Calculated properties

| formula | symmetry | theory | calculated band-gap energy [eV] | measured |
|---|---|---|---|---|
| monoclinic MgCd(SeO3)2 | P21/c | HSE06 | 5.2 | - |
| orthorhombic Bi2CuO2Br3 | Cmcm | HSE06 | 1.4 | - |
| Rb2CuAuCl6 | C2/m | HSEsol | 1.6 | - |
| orthorhombic NbPtIn | Pnma | r²SCAN | 0.0 | - |
| monoclinic ordered Zr0.5Ti0.5S3 | Pm | HSE06 | 1.5 | - |
| tetragonal AgIO4 | I41/a | HSE06 | 1.5 | band gap 1.69 eV (direct) |
| orthorhombic LaTaO4 | - | DD-r2SCANH with spin-orbit coupling | 5.7 | - |
| Al3PSe3 | Pc | HSE06 | 2.2 | - |